First-principles data

[r2SCAN] Sr2NbO4 (I4/mmm): heat of formation = -3.0 eV atom⁻¹